Calculated properties

| Compound | Case | Functional | Remark | Result |
|---|---|---|---|---|
| reaction of In(NH2)2(NH3)(NHIn(NH2)2(NH3)) with H2O in water to yield In(OH)(NH2)2(NH3) and In(NH2)3(NH3) | solutes in molecular (undissociated) form, 1 M in pure water, implicit solvation only | DLPNO-CCSD(T)/CBS//B3LYP-D4 plus ωB97M-V/SMD solvation | checked against only a few measurements | free-energy change ΔG from reactants to products at 25 °C -22.0 kJ/mol |
| fluorinated m-HfO2(-111), F areal density 18.3 × 10¹⁴ cm⁻² | reaction Hf* + 4 F* + 2 Zn(C2H5)2(g) → Hf vacancy + HfF2(C2H5)2(g) + 2 ZnF(C2H5)(g) at a top Hf atom (originally bonded to 6 F; already out on the surface, 6.3 Å from its lattice site), on a reconstructed surface, cell area 1.31 nm² | rev-vdW-DF2//r2SCAN+rVV10 | r2SCAN+rVV10 missed its lab check on which materials etch; the surface has many rebuilt forms, and lower ones may exist; the surface is metastable, as it has a lower form | energy of the overall reaction per atom removed 4.20 eV |
| initially clean Si(100)-p(2×2) with buckled dimers after adsorption of 6.8 HBr molecules per nm² | removal of one surface atom as SiBr2(g), 1.18 nm² supercell | HSE06//r2SCAN+rVV10 | not checked against measurements; a rebuilt layer, which a real surface needn't reach; an upper bound | removal energy at the easiest site found, with any ligands taken from the surface 1.35 eV |
| reaction AlH3(N(CH3)3)* → AlH3* + N(CH3)3* on Al-terminated θ-CuAl2(001) precovered with 3.3 (Cp) per nm² | supercell area of 1.83 nm² | optB88-vdW//rev-vdW-DF2 | the same calculation in rev-vdW-DF2 missed its lab check on clean surfaces' barriers; the barrier may be far too high, as the path may not begin at the reactant's lowest pose; the saddle has no imaginary mode on a rigid slab; the surface itself rearranges; the layer rearranges into a higher form than its reference, and a lower one may exist; the search may have missed a lower arrangement of the layer; any barrier to entering the layer is left out | TS energy vs. gas-phase reactant -0.16 eV |
| 0.25 ML O(fcc)/Ir(111)-(2×2) | surface O atom (bonded to 3 Ir, and to B of the adsorbate; level with the adsorbate-free surface's top heavy atom) beside intact adsorbed BMe3, adsorbed at a surface density of 0.98 × 10¹⁴ per cm² | r2SCAN on r2SCAN+rVV10 geometries | - | initial-state Bader charge of O (no core hole) -0.97 e; Q_Bader of O (final state, incl. core-hole charge) -0.73 e |
| conversion of adsorbed NH3 and adsorbed oxygen into adsorbed NH2 and adsorbed OH on Pt(111) | - | harmonic transition-state theory on RPBE//rev-vdW-DF2 | the saddle is mainly another motion than the bond's breaking | 200 °C forward rate constant per site at unit coverages, log10(k/s⁻¹) -5.0; 300 °C forward rate constant per site at unit coverages, log10(k/s⁻¹) -1.8; 400 °C forward rate constant per site at unit coverages, log10(k/s⁻¹) 0.5; log10 kb (s⁻¹ per site, unit coverages) at 300 °C 4.7 |
| the aqueous cleavage of the Si-C bond of Si(OH)3-CH3 (a cluster model of a low-k organosilicate) by HF2⁻ | no further explicit waters, etchant at 1 mol/L, associative path | ωB97M-V/SMD//B3LYP-D4 | this method missed its lab check; B3LYP-D4 and ωB97M-V disagree, so the saddle may be misplaced; with so few waters the barrier may be far off | gas-phase electronic contribution to ΔG‡ at 25 °C 143.5 kJ/mol; implicit solvation contribution to the free energy barrier at 25 °C -8.7 kJ/mol; contribution of the zero-point energy change to the free energy of activation at 25 °C -0.6 kJ/mol; thermal correction to ΔH‡ at 25 °C (ZPE not included) -2.9 kJ/mol; entropic contribution (−TΔS‡) to the Gibbs free energy of activation at 25 °C 10.1 kJ/mol |
| Si substituting for Al paired with C substituting for N at the 180° domain wall on (11-20) in wurtzite AlN | IDB in the armchair configuration, complex in the 0 charge state occupying (0.333, 0.667, 0) and (0.333, 0.667, -0.5) of the nonpolar parent structure, one every 107 Å² of wall, wall moves with no bowing or kinks allowed | HSE06 on r2SCAN+rVV10 geometries | not checked against measurements | migration barrier for the domain-wall step through the defect, easier direction 1.358 eV; energy barrier for the domain wall to step through the defect in the harder direction 2.069 eV; largest overall uphill energy for the domain wall to get past the defect, easier of the two directions 2.057 eV; overall barrier to wall passage through the defect, higher-barrier direction 2.799 eV; energy barrier for moving the defect-free domain wall over the same wall area 2.017 eV |
| amorphous In-Ga-Zn oxide (In:Ga:Zn = 3:1:1) | In atom (bonded to 6 O; 3.65 Å from the defect) at an O vacancy holding one H (charge -1; as H on metal; the missing O was bonded to 2 In and 2 Zn; nearest metals Zn at 1.7 Å, Zn at 1.9 Å, In at 2.4 Å, Zn at 2.5 Å and Ga at 3.2 Å) | r²SCAN | such values missed their lab check, which had only other elements; a learned potential made the glass; it may ionize in a larger cell; metals trap two of the electrons, and in HSE06 such forms are almost never as stable as charge +1; includes a lasting rearrangement of the glass | indium-115 quadrupolar coupling C_Q -170 MHz; ηQ 0.80 |
| clean W(110) | O atom (bonded to S) of intact adsorbed MeSO3H, adsorbed at a surface density of 0.88 × 10¹⁴ per cm² | r2SCAN ΔSCF on r2SCAN+rVV10 geometries | not checked against measurements; at best metastable, as a reacted form is lower | initial-state part of the O 1s shift (relative to O bonded to S in gaseous MeSO3H, after adding the adsorbate-free surface's work function) 1.10 eV |
| OH-terminated α-cristobalite SiO2(101) with 4.9 OH nm⁻² as single silanols | reaction O-Al(NMe2)2* + NH3 → O-Al(NH2)(NMe2)* + HNMe2 (co-reactant's ligand exchange; following O-H* + Al(NMe2)3 → O-Al(NMe2)2* + HNMe2; the grafted Al is bonded to one O and one OH of the surface), cell area 1.63 nm² | HSE06-D3(BJ)//r2SCAN+rVV10 with a CCSD(T) cluster correction | not checked against measurements | reaction energy with reactants and products at infinite separation 0.80 eV; pre-desorption reaction energy E_rxn (vs. separated reactants) -1.11 eV; energy required to desorb the gaseous product 1.91 eV |
| m-ZrO2 | complex formed by a Si dopant on a Zr site and a Si dopant on a Zr site (Si_Zr–Si_Zr), charge -1, spin 1/2, about C1 symmetry, nucleus: Si with 4 O at 1.64 to 1.67 Å, part of the defect, 5.87 Å from the atom with the most spin | HSE06 | this charge is never the stable one; the isotropic part lacks core polarization | ²⁹Si A-tensor principal component of least magnitude 0.06 MHz; ²⁹Si principal hyperfine coupling constant (intermediate in magnitude) -0.08 MHz; ²⁹Si A-tensor eigenvalue of greatest magnitude 0.11 MHz |